Computed values

According to MACE-MPA-0 (machine-learned potential), AgSO4 [I-4] (remark: doubtful: it relaxed to a cell whose proportions differ from the given one's by over 8%) has a lowest Γ-point phonon frequency excluding acoustic modes (imaginary reported as negative) of 33.24 cm-1.